amorphous SiO2 with 4.1 OH per nm², reaction O-H* + AlMe2(OiPr) → O-AlMe(OiPr)* + CH4 (AlMe2(OiPr) = isopropoxodimethylaluminium) at a full inhibitor layer of (dimethylamino)trimethylsilane (bound by SiMe3(NMe2) + H* → SiC3H9* + C2H7N; 2.8 per nm²), less one molecule per cell,, 1.45 nm² cell by ωB97M-V//r2SCAN+rVV10 (remark: not checked against measurements; an unconfirmed saddle; one patch of a glass that a learned potential made; the slab has a lower form) → energy of the transition state with respect to the separated reactants -0.37 eV, ΔE‡ (from the adsorbed state) 0.78 eV, shift of the transition-state energy by the inhibitor, inhibited less uninhibited surface, each at its best site 0.57 eV